Simulation summary

cubic Ti2Rh [Fd-3m] by r2SCAN (remark: without LO-TO splitting) => ω_max(Γ) 452 cm^-1
trigonal VW3CN3 [P3m1] by LDA => formation energy from the elements -0.68 eV per atom
TlAlS2 [I-4m2], on the lattice of KAlS2 by B3PW91 => theoretical bandgap 2.64 eV
rhombohedral Mg3Zn2Se5 [R-3m] by HSE06 => theoretical bandgap 1.40 eV
orthorhombic B5P2As2Sb [Imm2] by PET-OMAD-S (machine-learned potential) => mean atomic volume 13.5 Å^3/atom
tetragonal La5Ag [P4/mmm], (110) plane strained biaxially by +1% by PBEsol (remark: without LO-TO splitting) => ω_max(Γ) 105 cm^-1
orthorhombic GeTa3C3Sn [Amm2] by SCAN (remark: doubtful: it includes the strain energy of another functional's geometry) => formation energy from the elements 0.36 eV per atom
triclinic TlInCl4Br2 [P1] by rVV10 => mean atomic volume 29.4 Å^3/atom
rhombohedral Mg3Sn2Se5 [R-3m] by PBEsol => mean atomic volume 22.9 Å^3/atom
half-Heusler CuMgBi by PBEsol => calculated density 7.752 g/cc, mean NN distance 2.743 Å, unit-cell edge length a 6.336 Å, mean distance d_avg of the 4 nearest atoms from the Mg site 2.743 Å; vs experiment: a = 6.269 Å (cubic)
tetragonal Na2PbOTe [P4/mmm], at the lattice parameters of Na2CdOTe by r2SCAN (remark: doubtful: two programs disagree under PBEsol) => RI at 589 nm 3.159
trigonal KLuSe2 [P-3m1], (10-10) plane strained biaxially by -2% by r2SCAN => mean atomic volume 27.4 Å^3/atom
trigonal NaGaS2 [P-3m1] by WC => compression modulus 58 GPa
orthorhombic K2NaLiZn2Se4 [C222] by GW (G0W0@PBEsol) => theoretical lowest direct band-gap energy E_dir 2.722 eV
rhombohedral YAgSSe [R-3m] by PET-MAD-S 1.6 (machine-learned potential) (remark: without LO-TO splitting) => ω_max(Γ) 295 cm^-1
monoclinic InGa3NAs3 [Pm], (010) plane strained biaxially by +1% by r2SCAN+D3(BJ) => mean atomic volume 20.6 Å^3/atom